{"formula": "otherwise H-passivated Si(111) surface", "case": "reaction SbH3(g) → SbH2* + H* (dissociative adsorption) at two neighbouring top atoms (bare Si and bare Si), periodic surface cell, 1.15 nm²", "xc": "rev-vdW-DF2//r2SCAN+rVV10", "remark": "not checked against measurements", "adsorption energy before reaction (negative if bound) [eV]": -0.84, "reaction energy relative to the separated reactants [eV]": -2.88}
{"formula": "amorphous SiO2 with 4.1 F per nm²", "case": "etch step (*O)SiF3 + CH3F(g) → *OCH3 + SiF4(g) (CH3F breaking the last Si-O back bond; once the site has reacted with 1 HF), at the Si that starts bonded to F at 1.56, F at 1.57, F at 1.57 and O at 1.61 Å, whose 1.61 Å bond breaks, 1.45 nm² cell", "xc": "r2SCAN+rVV10", "remark": "not checked against measurements; one patch of a glass that a learned potential made; one site of one small amorphous model; the surface is metastable, as it has a lower form", "reactant adsorption energy (negative if bound) [eV]": -0.22, "relative energy of the separated products (separated reactants = 0) [eV]": -0.05, "overall reaction energy at the best site identified (reactants and products both separated) [eV]": -0.27, "reaction energy from separated reactants to adsorbed products [eV]": -0.46}